Calculated properties

1. KV2O2F5 (I4/mmm): constrained RPA (on PBEsol's bands without spin) cRPA Hubbard U for the frontier d bands 5.1 eV, U/W (cRPA, frontier d bands) 4.15, energy needed to transfer an electron from one ion to another, normalized by its orbitals' broadening from hopping 4.36
2. CsHf2Se6 (Immm): hybrid DFT (HSE06) computed VBM–CBM gap 0.00 eV
3. TiGeSb (P4/nmm): DFT (r2SCAN) compression modulus 107 GPa
4. CsRhPd₄As₃ (Cmcm): DFT (r2SCAN) volume 19.3 Å^3/atom
5. Na₅InO₄ (P4̄2m): DFT (r2SCAN) D_calc 3.33 g/cc, cohesive energy 3.28 eV per atom
6. Mn₃Ru₃BAs₂ (P6̄2m): DFT (r2SCAN) site magnetic moment (max.) 3.29 μ_B, volume magnetization μ0M 0.00 T, absolute spin polarisation at the Fermi level 0.0 %, energy advantage of parallel spin alignment over the best alternative arrangement -10 meV per magnetic atom
7. NaMnF4 (C2/m): DFT (r2SCAN) D_calc 3.31 g/cc, formation energy with respect to competing phases 20 meV per atom, cohesive energy 4.24 eV per atom
8. TlBaAlF6 (P4/nmm): DFT (r2SCAN) volume 15.8 Å^3/atom